Within r2SCAN+U, VFeO₄-I is found to have a shear modulus G of 43 GPa and a Young's modulus of 113 GPa.